{"compound": "NaAgO", "space_group": "F-43m", "method": "RPBE", "formation energy from the elements [eV atom⁻¹]": -0.53}